amorphous In-Ga-Zn oxide (In:Ga:Zn = 2:3:1), O atom (bonded to 1 In and 2 Ga at 1.81 to 2.11 Å), defect-free, quenched sample 6 by r2SCAN (remark: such values missed their lab check; a learned potential made the glass) -> oxygen-17 quadrupolar coupling C_Q 4.29 MHz, asymmetry parameter of the nuclear quadrupole interaction 0.56
amorphous GaZnO_x (Ga/Zn = 1/2), O atom (bonded to 1 Ga and 2 Zn; 3.50 Å from the defect) at an O vacancy (charge 0; the missing O was bonded to 1 Ga and 3 Zn; nearest metals Zn at 1.7 Å, Zn at 1.8 Å, Zn at 1.9 Å, Ga at 3.0 Å and Zn at 3.2 Å) by LAK on r2SCAN geometries (remark: such values missed their lab check; a learned potential made the glass; includes a lasting rearrangement of the glass; the sign means little, as η is near 1) -> oxygen-17 quadrupolar coupling C_Q -3.37 MHz
amorphous InGaO_x (In/Ga = 1/2), O atom (bonded to 3 Ga at 1.84 to 2.11 Å), defect-free quenched configuration #7 by HSE06 on r2SCAN geometries (remark: such values missed their lab check; a learned potential made the glass) -> oxygen-17 quadrupolar coupling C_Q 4.66 MHz
amorphous InZnO_x (In/Zn = 5/1), O atom (bonded to 3 In; 3.78 Å from the defect) at interstitial H (charge -1; as a hydroxyl; nearest metals In at 2.6 Å, In at 2.8 Å, In at 2.8 Å, In at 2.8 Å and In at 2.8 Å) by r2SCAN (remark: such values missed their lab check; a learned potential made the glass; it may ionize in a larger cell; metals trap two of the electrons, and in HSE06 such forms are almost never as stable as charge +1; includes a lasting rearrangement of the glass) -> oxygen-17 quadrupolar coupling C_Q 4.97 MHz, asymmetry parameter of the nuclear quadrupole interaction 0.17
amorphous InGaO_x (In/Ga = 1/5), O atom (bonded to 2 In and 1 Ga; 2.29 Å from the defect) at interstitial H (charge -1; as H on metal; nearest metals In at 1.8 Å, In at 2.0 Å, Ga at 2.8 Å, Ga at 2.8 Å and In at 3.2 Å) by HSE06 on r2SCAN geometries (remark: such values missed their lab check; a learned potential made the glass; usually not the lowest form at this charge; includes a lasting rearrangement of the glass) -> oxygen-17 quadrupolar coupling C_Q 6.23 MHz
amorphous In-Ga-Zn oxide (In:Ga:Zn = 3:1:1), O atom (bonded to 1 In, 1 Ga and 1 Zn at 1.82 to 2.09 Å) (the lower in coupling of 2 such), defect-free, quenched sample 8 by r2SCAN (remark: such values missed their lab check; a learned potential made the glass) -> oxygen-17 quadrupolar coupling C_Q -3.69 MHz, asymmetry parameter of the nuclear quadrupole interaction 0.56
amorphous GaZnO_x (Ga/Zn = 1/1), O atom (bonded to 2 Ga and 1 Zn; 3.11 Å from the defect) at an O vacancy (charge 0; the missing O was bonded to 1 Ga and 2 Zn; nearest metals Ga at 1.5 Å, Zn at 1.8 Å, Zn at 2.1 Å, Ga at 2.8 Å and Ga at 3.3 Å) by HSE06 on r2SCAN geometries (remark: such values missed their lab check; a learned potential made the glass) -> oxygen-17 quadrupolar coupling C_Q 5.11 MHz
amorphous InGaZnO4 of low density (5.53 g/cm³), O atom (bonded to 1 In, 1 Ga and 1 Zn; 3.03 Å from the defect) at two interstitial H from a split H2 (charge 0; as one H on metal and a hydroxyl; the metals nearest to either H are Zn at 1.7 Å, Zn at 1.7 Å, Zn at 2.3 Å, Ga at 2.4 Å and Ga at 2.6 Å) by r2SCAN (remark: such values missed their lab check; a learned potential made the glass) -> oxygen-17 quadrupolar coupling C_Q 3.72 MHz, asymmetry parameter of the nuclear quadrupole interaction 0.52
amorphous GaZnO_x (Ga/Zn = 1/5), O atom (bonded to 1 Ga and 3 Zn at 1.89 to 2.10 Å), defect-free quenched configuration #7 by r2SCAN (remark: such values missed their lab check; a learned potential made the glass) -> oxygen-17 quadrupolar coupling C_Q -1.63 MHz, asymmetry parameter of the nuclear quadrupole interaction 0.37
amorphous InGaO_x (In/Ga = 3/1), O atom (bonded to 1 In and 2 Ga at 1.85 to 2.19 Å), defect-free quenched configuration #6 by HSE06 on r2SCAN geometries (remark: such values missed their lab check; a learned potential made the glass) -> oxygen-17 quadrupolar coupling C_Q 6.60 MHz
amorphous GaZnO_x (Ga/Zn = 5/1), O atom (bonded to 3 Ga at 1.85 to 1.91 Å), defect-free quenched configuration #4 by HSE06 on r2SCAN geometries (remark: such values missed their lab check; a learned potential made the glass) -> oxygen-17 quadrupolar coupling C_Q 5.66 MHz
amorphous In-Ga-Zn oxide (In:Ga:Zn = 1:3:2), O atom (bonded to 3 Ga; 2.63 Å from the defect) at an O vacancy holding one H (charge -1; as H on metal; the missing O was bonded to 2 Ga and 1 Zn; nearest metals Ga at 1.6 Å, Zn at 1.7 Å, Ga at 1.9 Å, Ga at 2.9 Å and Zn at 3.4 Å) by r2SCAN (remark: such values missed their lab check; a learned potential made the glass; it may ionize in a larger cell; metals trap two of the electrons, and in HSE06 such forms are almost never as stable as charge +1) -> oxygen-17 quadrupolar coupling C_Q 5.22 MHz, asymmetry parameter of the nuclear quadrupole interaction 0.10
amorphous InZnO_x (In/Zn = 1/1), O atom (of a hydroxyl; neighbours Zn at 2.04 Å (which has 4 O), Zn at 2.11 Å (5 O), Zn at 2.14 Å (4 O); H at 0.974 Å; 0.97 Å from the defect) at interstitial H (charge -1; as a hydroxyl; nearest metals Zn at 2.4 Å, Zn at 2.5 Å, Zn at 2.6 Å, Zn at 2.8 Å and In at 3.3 Å) by LAK on r2SCAN geometries (remark: such values missed their lab check; a learned potential made the glass; it may ionize in a larger cell; metals trap two of the electrons, and in HSE06 such forms are almost never as stable as charge +1) -> oxygen-17 quadrupolar coupling C_Q -6.21 MHz, asymmetry parameter of the nuclear quadrupole interaction 0.38
amorphous InGaO_x (In/Ga = 1/1), O atom (bonded to 3 Ga at 1.86 to 2.02 Å), defect-free quenched configuration #5 by HSE06 on r2SCAN geometries (remark: such values missed their lab check; a learned potential made the glass) -> oxygen-17 quadrupolar coupling C_Q 4.77 MHz
amorphous In-Ga-Zn oxide (In:Ga:Zn = 3:2:1), O atom (bonded to 3 In and 1 Ga; 2.80 Å from the defect) at an O vacancy with two H 2.1 and 4.1 Å away (charge +2; as one H on metal and a hydroxyl; the missing O was bonded to 1 In and 2 Ga; the metals nearest to the vacant site are Ga at 2.4 Å, In at 2.5 Å, Ga at 2.6 Å, In at 3.2 Å and In at 3.3 Å) by r2SCAN (remark: such values missed their lab check; a learned potential made the glass; the sign means little, as η is near 1) -> oxygen-17 quadrupolar coupling C_Q 1.38 MHz, asymmetry parameter of the nuclear quadrupole interaction 1
amorphous multicomponent oxide with In, Ga and Zn cations in a mole ratio of 4:1:1, O atom (bonded to 1 In and 2 Ga; 2.88 Å from the defect) at an O vacancy (charge 0; the missing O was bonded to 2 In and 1 Ga; nearest metals Ga at 1.6 Å, In at 1.8 Å, In at 2.5 Å, In at 3.3 Å and In at 3.5 Å) by r2SCAN (remark: such values missed their lab check; a learned potential made the glass) -> oxygen-17 quadrupolar coupling C_Q 4.87 MHz, asymmetry parameter of the nuclear quadrupole interaction 0.56
amorphous In2O3, O atom (bonded to 4 In; 4.00 Å from the defect) at interstitial H (charge -1; as H on metal; nearest metals In at 1.8 Å, In at 2.0 Å, In at 3.1 Å, In at 3.2 Å and In at 3.2 Å) by HSE06 on r2SCAN geometries (remark: such values missed their lab check; a learned potential made the glass; usually not the lowest form at this charge) -> oxygen-17 quadrupolar coupling C_Q 3.34 MHz
amorphous multicomponent oxide with In, Ga and Zn cations in a mole ratio of 1:2:1, O atom (bonded to 3 In and 1 Ga; 3.98 Å from the defect) at an O vacancy holding one H (charge +1; as H on metal; the missing O was bonded to 1 In and 2 Zn; nearest metals Zn at 1.9 Å, In at 1.9 Å, Zn at 1.9 Å, Ga at 3.5 Å and Ga at 3.7 Å) by HSE06 on r2SCAN geometries (remark: such values missed their lab check; a learned potential made the glass; includes a lasting rearrangement of the glass) -> oxygen-17 quadrupolar coupling C_Q 2.59 MHz
amorphous InZnO_x (In/Zn = 2/1), O atom (bonded to 2 In and 1 Zn at 1.94 to 2.08 Å), defect-free quenched configuration #6 by HSE06 on r2SCAN geometries (remark: such values missed their lab check; a learned potential made the glass) -> oxygen-17 quadrupolar coupling C_Q 5.19 MHz
amorphous multicomponent oxide with In, Ga and Zn cations in a mole ratio of 3:1:2, O atom (bonded to 3 In and 1 Zn; 3.11 Å from the defect) at an O vacancy with one H 4.0 Å away (charge -1; as H on metal; the missing O was bonded to 2 In and 2 Zn; the metals nearest to the vacant site are In at 1.3 Å, In at 1.7 Å, In at 2.8 Å, Zn at 3.8 Å and Ga at 3.8 Å) by LAK on r2SCAN geometries (remark: such values missed their lab check; a learned potential made the glass; metals trap two of the electrons, and in HSE06 such forms are almost never as stable as charge +1; the sign means little, as η is near 1) -> oxygen-17 quadrupolar coupling C_Q 1.71 MHz
amorphous GaZnO_x (Ga/Zn = 2/1), O atom (bonded to 2 Ga and 1 Zn; 2.83 Å from the defect) at an O vacancy holding one H (charge +1; as H on metal; the missing O was bonded to 2 Ga and 1 Zn; nearest metals Ga at 1.6 Å, Zn at 2.4 Å, Ga at 2.4 Å, Ga at 3.1 Å and Ga at 3.1 Å) by LAK on r2SCAN geometries (remark: such values missed their lab check; a learned potential made the glass) -> oxygen-17 quadrupolar coupling C_Q 5.58 MHz
amorphous InZnO_x (In/Zn = 1/5), O atom (bonded to 1 In and 3 Zn; 2.69 Å from the defect) at an O vacancy holding two H (charge 0; as two H on metals; the missing O was bonded to 2 In and 2 Zn; nearest metals Zn at 2.1 Å, Zn at 2.1 Å, In at 2.2 Å, In at 2.8 Å and Zn at 3.2 Å) by HSE06 on r2SCAN geometries (remark: such values missed their lab check; a learned potential made the glass; the sign means little, as η is near 1) -> oxygen-17 quadrupolar coupling C_Q -1.55 MHz
amorphous multicomponent oxide with In, Ga and Zn cations in a mole ratio of 2:1:3, O atom (bonded to 3 In and 1 Zn; 1.74 Å from the defect) at an O vacancy holding two H (charge +2; as one H on metal and a hydroxyl; the missing O was bonded to 2 In and 2 Zn; nearest metals In at 2.1 Å, In at 2.2 Å, Zn at 2.6 Å, Zn at 3.1 Å and Zn at 3.2 Å) by HSE06 on r2SCAN geometries (remark: such values missed their lab check; a learned potential made the glass) -> oxygen-17 quadrupolar coupling C_Q -1.37 MHz
amorphous InZnO_x (In/Zn = 1/3), O atom (bonded to 3 In; 3.42 Å from the defect) at interstitial H (charge +1; as a hydroxyl; nearest metals Zn at 2.3 Å, Zn at 2.4 Å, In at 2.6 Å, In at 2.8 Å and In at 2.9 Å) by HSE06 on r2SCAN geometries (remark: such values missed their lab check; a learned potential made the glass) -> oxygen-17 quadrupolar coupling C_Q 5.07 MHz
amorphous InGaO_x (In/Ga = 2/1), O atom (bonded to 3 In and 1 Ga at 1.85 to 2.54 Å), defect-free quenched configuration #7 by HSE06 on r2SCAN geometries (remark: such values missed their lab check; a learned potential made the glass) -> oxygen-17 quadrupolar coupling C_Q 3.65 MHz
amorphous Ga2O3, O atom (bonded to 3 Ga; 2.68 Å from the defect) at an O vacancy (charge +2; the missing O was bonded to 3 Ga; nearest metals Ga at 1.9 Å, Ga at 2.1 Å, Ga at 2.4 Å, Ga at 3.5 Å and Ga at 3.5 Å) by r2SCAN (remark: such values missed their lab check; a learned potential made the glass) -> oxygen-17 quadrupolar coupling C_Q 5.97 MHz, asymmetry parameter of the nuclear quadrupole interaction 0.59
amorphous multicomponent oxide with In, Ga and Zn cations in a mole ratio of 1:3:6, O atom (bonded to 2 In and 2 Zn; 3.19 Å from the defect) at an O vacancy with one H 2.4 Å away (charge -1; as H on metal; the missing O was bonded to 2 In, 1 Ga and 1 Zn; the metals nearest to the vacant site are In at 1.7 Å, Ga at 1.9 Å, Zn at 2.3 Å, In at 2.6 Å and Zn at 3.4 Å) by HSE06 on r2SCAN geometries (remark: such values missed their lab check; a learned potential made the glass; it may ionize in a larger cell; metals trap two of the electrons, and in HSE06 such forms are almost never as stable as charge +1) -> oxygen-17 quadrupolar coupling C_Q -1.40 MHz
amorphous In-Zn oxide (In:Zn = 1:2), O atom (bonded to 4 Zn; 3.35 Å from the defect) at an O vacancy holding two H (charge 0; as two H on metals; the missing O was bonded to 1 In and 3 Zn; nearest metals Zn at 1.8 Å, In at 1.8 Å, Zn at 2.2 Å, Zn at 2.7 Å and In at 3.2 Å) by HSE06 on r2SCAN geometries (remark: such values missed their lab check; a learned potential made the glass) -> oxygen-17 quadrupolar coupling C_Q 1.67 MHz
amorphous multicomponent oxide with In, Ga and Zn cations in a mole ratio of 5:1:6, O atom (bonded to 3 In and 1 Zn; 3.58 Å from the defect) at interstitial H (charge -1; as a hydroxyl; nearest metals Zn at 2.4 Å, In at 2.4 Å, Zn at 2.4 Å, In at 2.5 Å and Zn at 2.9 Å) by LAK on r2SCAN geometries (remark: such values missed their lab check; a learned potential made the glass; the structure isn't a minimum in HSE06; it may ionize in a larger cell; metals trap two of the electrons, and in HSE06 such forms are almost never as stable as charge +1) -> oxygen-17 quadrupolar coupling C_Q 1.72 MHz
amorphous In-Ga-Zn oxide (In:Ga:Zn = 2:1:2), O atom (bonded to 1 In, 1 Ga and 1 Zn; 3.60 Å from the defect) at an O vacancy with one H 3.5 Å away (charge -1; as H on metal; the missing O was bonded to 2 In and 1 Zn; the metals nearest to the vacant site are In at 1.6 Å, Zn at 1.7 Å, Zn at 1.8 Å, In at 3.6 Å and Zn at 4.0 Å) by LAK on r2SCAN geometries (remark: such values missed their lab check; a learned potential made the glass; metals trap two of the electrons, and in HSE06 such forms are almost never as stable as charge +1) -> oxygen-17 quadrupolar coupling C_Q 4.10 MHz
amorphous multicomponent oxide with In, Ga and Zn cations in a mole ratio of 10:1:1, O atom (bonded to 3 In and 1 Zn; 4.00 Å from the defect) at an O vacancy holding two H (charge 0; as two H on metals; the missing O was bonded to 3 In and 1 Ga; nearest metals Ga at 1.8 Å, In at 2.3 Å, In at 2.4 Å, In at 2.5 Å and In at 3.6 Å) by LAK on r2SCAN geometries (remark: such values missed their lab check; a learned potential made the glass; includes a lasting rearrangement of the glass; the sign means little, as η is near 1) -> oxygen-17 quadrupolar coupling C_Q -1.78 MHz
amorphous multicomponent oxide with In, Ga and Zn cations in a mole ratio of 1:4:1, O atom (bonded to 3 Ga at 1.86 to 1.88 Å) (the lower in coupling of 2 such), defect-free quenched configuration #4 by HSE06 on r2SCAN geometries (remark: such values missed their lab check; a learned potential made the glass) -> oxygen-17 quadrupolar coupling C_Q 5.06 MHz